When C12H14Cl4N4O2Pt (P-1) is calculated with r2SCAN+rVV10, the elastic constant (C44) is 6.1 GPa, the elastic constant (C55) is 14.4 GPa, the elastic constant (C66) is 11.9 GPa, the elastic constant (C14) is -6.4 GPa, the elastic constant (C15) is -18.2 GPa and the elastic constant (C16) is 20.0 GPa.
When Zn<sub>3</sub>(HPO<sub>4</sub>)(SeO<sub>3</sub>)<sub>2</sub>·H<sub>2</sub>O (P-1) is calculated with r²SCAN, the elastic constant (C11) is 86.4 GPa, the elastic constant (C12) is 46.7 GPa, the elastic constant (C13) is 41.7 GPa, the elastic constant (C22) is 99.7 GPa, the elastic constant (C23) is 45.2 GPa and the elastic constant (C33) is 86.0 GPa.
When Cu2ZnSiTe3S (Cm) is calculated with r²SCAN, the elastic constant (C11) is 104 GPa, the elastic constant (C12) is 28.5 GPa, the elastic constant (C13) is 50.5 GPa, the elastic constant (C22) is 112 GPa, the elastic constant (C23) is 49.7 GPa and the elastic constant (C33) is 87.2 GPa.
When C<sub>4</sub>H<sub>12</sub>F<sub>6</sub>N<sub>10</sub>Si (P-1) is calculated with r2SCAN+rVV10, the elastic constant (C11) is 67.4 GPa, the elastic constant (C12) is 24.0 GPa, the elastic constant (C13) is 33.7 GPa, the elastic constant (C22) is 33.5 GPa, the elastic constant (C23) is 30.4 GPa and the elastic constant (C33) is 51.9 GPa.
We ran r2SCAN+U on Cs<sub>2</sub>O<sub>8</sub>P<sub>2</sub>V (Pnma) and found that its elastic constant (C44) is 4.5 GPa, its elastic constant (C55) is 16.5 GPa and its elastic constant (C66) is 8.9 GPa.
We ran r²SCAN on Mo<sub>6</sub>VW (Cmmm) and found that its elastic constant (C44) is 161 GPa, its elastic constant (C55) is 101 GPa and its elastic constant (C66) is 102 GPa.
We ran r²SCAN on LaNi<sub>4</sub>Pd (Cmmm) and found that its elastic constant (C44) is 44.0 GPa, its elastic constant (C55) is 70.8 GPa and its elastic constant (C66) is 56.0 GPa.
When Mg<sub>14</sub>ScZn (P4/mmm) is calculated with r²SCAN, the elastic constant (C11) is 47.4 GPa, the elastic constant (C12) is 39.7 GPa, the elastic constant (C13) is 37.9 GPa, the elastic constant (C33) is 50.5 GPa, the elastic constant (C44) is 38.1 GPa and the elastic constant (C66) is 44.8 GPa.
We ran r2SCAN+rVV10 on SbP5 (Cm) and found that its elastic constant (C44) is 6.2 GPa, its elastic constant (C55) is 9.9 GPa, its elastic constant (C66) is 46.6 GPa, its elastic constant (C15) is 2.3 GPa, its elastic constant (C25) is 7.1 GPa and its elastic constant (C35) is -3.5 GPa.
We ran r²SCAN on Nd3NiGa10 (Pmmm) and found that its elastic constant (C44) is 58.1 GPa, its elastic constant (C55) is 63.5 GPa and its elastic constant (C66) is 53.5 GPa.
When BaLiP (P-6m2) is calculated with r2SCAN+rVV10, the elastic constant (C11) is 85.6 GPa, the elastic constant (C12) is 24.5 GPa, the elastic constant (C13) is 14.8 GPa, the elastic constant (C33) is 94.1 GPa and the elastic constant (C44) is 20.1 GPa.
We ran r²SCAN on B<sub>4</sub>FeIr<sub>4</sub>Y<sub>2</sub> (Fmmm) and found that its elastic constant (C11) is 479 GPa, its elastic constant (C12) is 100 GPa, its elastic constant (C13) is 119 GPa, its elastic constant (C22) is 319 GPa, its elastic constant (C23) is 153 GPa and its elastic constant (C33) is 448 GPa.